Task: estimate the r²SCAN on HSE06 geometries result for Pb on Zr's site in monoclinic ZrO2 (space group P21/c) (charge -1, spin 1/2, about C1 symmetry, nucleus: O with 3 Zr at 2.13 to 2.23 Å and 1 Pb at 2.38 Å, 2.38 Å from the atom with the most spin) (remark: this charge is never the stable one).
Answer: quadrupolar coupling constant χ of oxygen-17 -1.04 MHz and site spin magnetisation (Voronoi-cell integration) 0.070 electrons

Q: What does r²SCAN on HSE06 geometries give for a silicon-for-hafnium substitution paired with a scandium-for-hafnium substitution in ferroelectric orthorhombic hafnia (charge 0, spin 1/2, about C1 symmetry, nucleus: O with 3 Hf at 2.01 to 2.22 Å, 2.77 Å from the atom with the most spin) (remark: a lower, rearranged state exists; the electron may be partly the host's own)?
A: The quadrupolar coupling constant χ of oxygen-17 is 1.66 MHz and the site spin magnetisation (Voronoi-cell integration) is 0.039 electrons.